| Formula | Space group | System | Functional | Remark | Result |
|---|---|---|---|---|---|
| monoclinic O$_{2}$Zr | - | substitutional Te impurity at the O site, on the O site with 4 Zr neighbours at a mean 2.21 Å, net spin 1 μB at charge +5 and 0 μB at charge +4, in a metastable form at charge +5 | HISS + one-dimensional multiphonon theory with HSE06 coupling | it has rearranged away from the named sites; one charge is never the lowest (negative U); an unsure charge correction; the host also self-traps holes; the repulsion is overstated; such values missed their lab check badly, and real capture can be far faster | direct multiphonon hole capture cross-section at 300 K, charge state +4 2.6e-23 cm² |
| 4H-CSi | - | C vacancy defect, on the quasi-cubic site of C, net spin 0 μB at charge +2 and 1 μB at charge +1 | DD-r²SCAN + one-dimensional multiphonon theory with HSE06 coupling | the carrier changes its orbital on the way; from an extrapolated curve; other routes probably dominate; such values missed their lab check badly, and real capture can be far faster | electron capture cross-section σ$_{n}$ at 300 K via direct multiphonon emission, defect charge q = +2 before capture 6.9e-20 cm² |
| HfZrO4 | Pc | Pt on Hf's site, net spin 1 μB at charge -1 and 0 μB at charge -2, in a metastable form at charge -1 | r²SCAN + one-dimensional multiphonon theory with HSE06 coupling | the host also self-traps holes; from an extrapolated curve; other routes probably dominate; near or past the s-wave limit, so it only shows fast capture; depends on where the coupling is taken; such values missed their lab check badly, and real capture can be far faster | direct multiphonon hole capture cross-section at 300 K, charge state -2 2.8e-14 cm² |
| GaN | - | N-on-Ga antisite defect, net spin 0 μB at charge +2 and 1 μB at charge +1, in a metastable form at charge +1 | HSE06 + one-dimensional multiphonon theory | depends on where the coupling is taken; such values missed their lab check badly, and real capture can be far faster | direct multiphonon hole capture cross-section at 300 K, charge state +1 2.8e-16 cm²; direct multiphonon hole capture cross-section at 150 K, charge state +1 5.2e-17 cm²; direct multiphonon hole capture cross-section at 450 K, charge state +1 6.2e-16 cm²; C$_{p}$ (300 K, direct multiphonon capture, defect charge q = +1 before capture) 2.8e-09 cm³/s; E$_{a}$ of the hole-capture cross-section σ$_{p}$(T) around 300 K (initial charge state q = +1) 0.05 eV |
| InGaZnO4 | P2/m | Sn on Ga's site next to a vacancy of O, with its cations ordered, on the O site with 2 Ga + 2 Zn neighbours at a mean 1.99 Å, net spin 0 μB at charge +3 and 1 μB at charge +2, in a metastable form at charge +3 | HISS + one-dimensional multiphonon theory with HSE06 coupling | one charge is never the lowest (negative U); the pair isn't bound at some charges; other routes probably dominate; the repulsion is overstated; such values missed their lab check badly, and real capture can be far faster | direct multiphonon hole capture cross-section at 300 K, charge state +2 4.9e-23 cm² |
| monoclinic HfO$_{2}$ | - | substitutional Sc impurity at the Hf site, net spin 1 μB at charge 0 and 0 μB at charge -1 | HISS + one-dimensional multiphonon theory with HSE06 coupling | the same atoms are lower as another defect; the host also self-traps holes; from an extrapolated curve; near or past the s-wave limit, so it only shows fast capture; such values missed their lab check badly, and real capture can be far faster | direct multiphonon hole capture cross-section at 300 K, charge state -1 1.6e-12 cm² |
| HfO$_{4}$Si | I4$_{1}$/amd | Hf vacancy defect, net spin 1 μB at charge -1 and 0 μB at charge -2 | HSE06 + one-dimensional multiphonon theory | one charge is never the lowest (negative U); the carrier changes its orbital on the way; from an extrapolated curve; near or past the s-wave limit, so it only shows fast capture; such values missed their lab check badly, and real capture can be far faster | direct multiphonon hole capture cross-section at 300 K, charge state -2 5.5e-13 cm²; direct multiphonon hole capture cross-section at 150 K, charge state -2 9.6e-13 cm²; direct multiphonon hole capture cross-section at 450 K, charge state -2 4.2e-13 cm²; C$_{p}$ (300 K, direct multiphonon capture, defect charge q = -2 before capture) 3.4e-06 cm³/s; E$_{a}$ of the hole-capture cross-section σ$_{p}$(T) around 300 K (initial charge state q = -2) -0.02 eV |
| monoclinic Ga$_{2}$O$_{3}$ | - | substitutional C impurity at the O site, on the O site with 3 Ga neighbours at a mean 1.87 Å, net spin 1 μB at charge +1 and 0 μB at charge 0 | r²SCAN + one-dimensional multiphonon theory with HSE06 coupling | one charge is never the lowest (negative U); the host also self-traps holes; depends on where the coupling is taken; such values missed their lab check badly, and real capture can be far faster | direct multiphonon hole capture cross-section at 300 K, charge state 0 1.7e-15 cm² |